{"compound": "Si (elemental silicon)", "space_group": "Fd-3m", "system": "(111) cleavage through a layer of substitutional Be on Si sites, Be areal density 1.95 nm⁻², i.e. 1 per 4 in-plane primitive cells, uncharged cell, interlayer spacing 2.36 Å at the cut", "method": "DFT-r2SCAN", "rigid separation energy (at a rigid opening of 0.25 Å) [J/m²]": 0.232, "rigid separation energy (at a rigid opening of 0.45 Å) [J/m²]": 0.601, "rigid separation energy (at a rigid opening of 0.58 Å) [J/m²]": 0.866, "rigid separation energy (at a rigid opening of 0.65 Å) [J/m²]": 1.010, "rigid separation energy (at a rigid opening of 0.9 Å) [J/m²]": 1.504, "rigid separation energy (at a rigid opening of 1.4 Å) [J/m²]": 2.275}
{"compound": "aqueous Si(SiH3)3-H + H2O reaction (Si-H cleavage, Si cluster model)", "system": "associative reaction in pure water with 3 more waters included explicitly", "method": "ωB97M-V/SMD//B3LYP-D4", "remark": "this method missed its lab check", "Gibbs energy of the reactant complex relative to the separated reactants (25 °C) [kJ/mol]": 22.3, "Gibbs energy of the intermediate relative to the separated reactants (adduct, 25 °C) [kJ/mol]": 125.9, "Gibbs energy of the second transition state relative to the separated reactants (Si-H breaks and 2 H transfers, 25 °C) [kJ/mol]": 145.2, "Gibbs energy of the product complex relative to the separated reactants (25 °C) [kJ/mol]": -19.0}
{"compound": "antipolar Pbca phase of HfO2 with Co substituted on 3.12% of the cation sites and 1.56% of the O sites vacant for charge compensation", "system": "zero external stress, random alloy modelled by one Hf31CoO63 SQS", "method": "r2SCAN+rVV10", "remark": "not checked against measurements", "energy relative to the polar Pca21 phase [meV per formula unit]": -16.5}
{"compound": "bare CoSi2(111), ending in a Si-Co-Si trilayer", "system": "surface Co atom (bonded to 7 Si, and to C of the adsorbate; 0.4 Å below the adsorbate-free surface's top heavy atom) beside reacted acetic acid (split into C2H3O (on Co and Si) and OH (on Si)), coverage 0.91 per nm²", "method": "r2SCAN+rVV10", "remark": "other products may be lower", "shortest bond length Co-Si [Å]": 2.26, "longest bond length Co-Si [Å]": 2.44, "bond length Co-C (to the adsorbate) [Å]": 1.87}
{"compound": "wurtzite AlN with Gd on 33.3% of the cation sites", "system": "(0001) film at -1% biaxial strain, one quasi-random Al32Gd16N48 cell", "method": "r2SCAN+rVV10", "remark": "not checked against measurements", "static permittivity perpendicular to c (at fixed strain)": 10.82, "static permittivity along c (at fixed strain)": 13.20}
{"compound": "monoclinic hafnium dioxide", "space_group": "P21/c", "system": "point defect Hf_{i}, charge +1, spin 1/2, about C1 symmetry, nucleus: Hf with 7 O at 2.11 to 2.26 Å and 1 Hf at 2.72 Å, 2.72 Å from the atom with the most spin", "method": "r2SCAN on HSE06 geometries", "net spin on the atom (in its Voronoi cell) [electrons]": 0.247}
{"compound": "hydroxylated wurtzite ZnO(0001) (5.6 bridging OH/nm²)", "system": "surface O atom (bonded to Zn, and to Si of the adsorbate; accepting an H bond from O; 0.7 Å above the adsorbate-free surface's top heavy atom) beside reacted SiMe3Cl (split into C3H9Si (on O) and Cl (on Zn)), 0.92 nm⁻² coverage", "method": "r2SCAN ΔSCF on r2SCAN+rVV10 geometries", "remark": "its lab check passed, but had no case like this; the slab has an unscreened polarization field; the slab's own field lowers the top's lines by roughly 0.2 eV against the substrate's; other products may be lower", "core-level O 1s binding energy (from the vacuum level of the adsorbate-free surface, calibrated to one measured line) [eV]": 533.33, "core-level O 1s binding-energy shift (relative to the substrate's own line) [eV]": 0.06, "initial-state part of the O 1s shift (relative to the substrate's own line) [eV]": -0.83}
{"compound": "Si–Si scission by OH⁻(aq) at SiF2-Si in a Si(100) cluster model (edge site, H-terminated Si10 cage)", "system": "microsolvated by 3 extra waters, 1 mol/L etchant, associative route", "method": "ωB97M-V/SMD//B3LYP-D4", "remark": "this method missed its lab check; no saddle was found, so a constrained structure stands in for it", "electronic energy of the first transition state relative to the separated reactants (Si-O forms and H transfer) [kJ/mol]": -26.3, "electronic energy of the second transition state relative to the separated reactants (Si-Si breaks) [kJ/mol]": -117.0}
{"compound": "amorphous In-Ga-Zn oxide (In:Ga:Zn = 3:1:2)", "system": "In atom (neighbours O at 2.08, 2.12, 2.15, 2.16 and 2.24 Å; nearest metal Zn at 3.17 Å; 2.75 Å from the defect) at interstitial H (charge 0; as H on metal; nearest metals Zn at 1.8 Å, In at 2.3 Å, In at 2.8 Å, Zn at 3.0 Å and Ga at 3.1 Å)", "method": "HSE06 on r2SCAN geometries", "remark": "a learned potential made the glass; the structure isn't a minimum in HSE06; this form is never the stable one in HSE06", "net s spin on the atom (in its PAW sphere) [electrons]": -0.003, "net p spin on the atom (in its PAW sphere) [electrons]": -0.003, "net d spin on the atom (in its PAW sphere) [electrons]": -0.001}
{"compound": "Ge(100)-(2×1), with one H on each dimer atom", "system": "band of the torsion of CH3 bonded to N (mixed with the skeletal bend at Hf bonded to Ge and three N; 3 modes per cell) at the reacting site after the step Ge-H* + Hf(NMe2)4 → Ge-Hf(NMe2)3* + HNMe2, 1.3 nm² cell", "method": "DFT-PBEsol", "remark": "the product may have lower forms", "harmonic wavenumber (intensity-weighted mean) [cm-1]": 297}
{"compound": "gaseous Ir(Me-amd)(C2H4)2", "system": "name: (N,N'-dimethylacetamidinato)bis(ethylene)iridium", "method": "ωB97M-V//ωB97X-D3(BJ)", "remark": "not checked against measurements; spin-contaminated", "anion vertical detachment energy [eV]": 1.93}
{"compound": "B-tantalum(V) oxide", "system": "point defect Rh_{Ta}", "method": "DFT-r2SCAN", "distance from the Rh atom to its nearest neighbour, O (charge -3) [Å]": 1.98, "displacement of the Rh atom from the lattice site (charge -3) [Å]": 0.17}
{"compound": "diffusion of the Si vacancy along the coincidence interface of C54 TiSi2(001) with bcc Ta(110)", "system": "matched at 6:15 surface cells, rotated by 10.7°, Ta strained by 1.6% and 0.2%, with a the shortest axis and c the longest", "method": "DFT-r2SCAN", "remark": "this method missed its lab check; an idealized interface", "migration barrier (along [110]) [eV]": 1.78, "migration barrier (in the plane, perpendicular to [110]) [eV]": 1.78, "migration barrier in the easiest direction minus the bulk's [eV]": 1.39, "migration barrier in the easiest direction minus the bulk's, plus the segregation energy [eV]": -0.61}
{"compound": "Cu (copper)", "space_group": "Fm-3m", "system": "H adatom on the (111) surface, unreconstructed stepped (332) surface, 11.7 Å wide terraces, close-packed B steps with triangular microfacets, H adsorbed in hcp hollows at the terrace center every 7.6 Å parallel to the step, each bound to 3 terrace Cu", "method": "DFT-PBEsol", "height above the unrelaxed terrace [Å]": 0.93, "shortest H-Cu distance [Å]": 1.72}
{"compound": "4H-SiC(0001) surface whose top silicon atoms each carry one chemisorbed OH", "method": "r2SCAN on r2SCAN+rVV10 geometries", "remark": "an idealized termination", "electronic dielectric constant (in the middle of a thin slab, along its normal)": 6.6}
{"compound": "amorphous InGaZnO4", "system": "O atom (bonded to 1 In and 2 Ga; 3.83 Å from the defect) at interstitial H (charge -1; as a hydroxyl; nearest metals Zn at 2.4 Å, In at 2.6 Å, In at 2.6 Å, Zn at 2.8 Å and In at 3.2 Å)", "method": "DFT-r2SCAN", "remark": "such values missed their lab check; a learned potential made the glass; it may ionize in a larger cell; metals trap two of the electrons, and in HSE06 such forms are almost never as stable as charge +1; includes a lasting rearrangement of the glass", "quadrupole coupling C_Q of ¹⁷O [MHz]": 5.12, "field-gradient asymmetry η": 0.11}
{"compound": "aqueous oxidation of the Si-Si bond of SiH2-SiH2 in the ring SiH2(SiH2)3 (a cluster model of amorphous silicon) by HO2⁻", "system": "+3 explicit H₂O, c(etchant) = 1 mol/L, stepwise oxidation, alternative to the most favorable path found", "method": "DLPNO-CCSD(T)/CBS//B3LYP-D4 plus ωB97M-V/SMD solvation", "remark": "this method missed its lab check", "Gibbs energy barrier at 25 °C (largest rise from the reactants or any minimum reached first) [kJ/mol]": 28.4}
{"compound": "a-Si3N4 slab terminated by NH2 (4.3 nm⁻²) and NH (4.3 nm⁻²)", "system": "reaction [C5H7O2]* + Mo(NtBu)2(NMe2)2 → NMe2* + [C5H7O2]Mo(NtBu)2(NMe2) (Mo(NtBu)2(NMe2)2 = bis(tert-butylimido)bis(dimethylamido)molybdenum) at a full inhibitor layer of acetylacetone (enol) (bound by Hacac + NH2* → C5H7O2* + NH3; 3.4 per nm²), 1.16 nm² surface unit cell", "method": "HSE06-D3(BJ)//r2SCAN+rVV10", "remark": "not checked against measurements; from a constrained structure, not a true saddle; its edge-sharing tetrahedra may be unusually reactive; one patch of a glass that a learned potential made; the slab has a lower form", "transition-state energy (relative to the separated reactants) [eV]": 5.03}
{"compound": "unpassivated Mo(110) surface", "system": "reaction AlHMe2 → AlMe2* + H* (dissociative adsorption), surface cell area 1.12 nm²", "method": "r2SCAN+rVV10", "remark": "not checked against measurements", "adsorption energy before reaction (negative if bound) [eV]": -2.87, "reaction energy (from the separated reactants to the product) [eV]": -2.92}
{"compound": "bare W(110)", "system": "ordered monolayer of the phosphonic acid C18H39O3P (R-PO(OH)2 → RPO3* + H2, R = octadecyl), 3.54 molecules per nm², 1 per cell", "method": "optB88-vdW on rev-vdW-DF2 geometries", "remark": "not checked against measurements; noisy by about 0.05 eV", "work function of the uncoated surface [eV]": 5.06}
{"compound": "wz-GaN with a cation-site Sc concentration of 8.33%", "system": "(0001) growth plane, 0% biaxial strain, disorder represented by a single quasi-random Ga44Sc4N48 supercell", "method": "r2SCAN+rVV10", "density [g/cm³]": 5.875, "effective polar phonon frequency (perpendicular to c) [cm-1]": 552, "effective polar phonon frequency (along c) [cm-1]": 519}
{"compound": "an adlayer of CH3 on Si-terminated tetragonal WSi2(112)", "system": "1.24 nm² cell", "method": "r2SCAN+rVV10//rev-vdW-DF2", "remark": "not checked against measurements; the surface itself rearranges; at best metastable in rev-vdW-DF2; a forced packing, past saturation", "mean adsorption energy per adsorbate (negative if bound) (12.9 per nm²) [eV]": -1.33, "mean adsorption energy per adsorbate (negative if bound) (13.7 per nm²) [eV]": -1.12}
{"compound": "cyclo[CCH(O)CH2CH2CCHCH2CH2]* + * → cyclo[CCH(O)CH2CH2CCHCH2CH]* + H* over Rh(211)", "method": "optB88-vdW//rev-vdW-DF2", "remark": "the same calculation in rev-vdW-DF2 missed its lab check", "activation barrier from the adsorbed reactant [eV]": 0.31}
{"compound": "wurtzite AlN with Zn on 25% of the cation sites and Zr on 25% of the cation sites", "system": "stress-free, one quasi-random Al24Zn12Zr12N48 cell, lowest unconstrained path found for polarization reversal in 48 formula units", "method": "DFT-r2SCAN", "remark": "not checked against measurements", "switching barrier [meV per formula unit]": 57.4}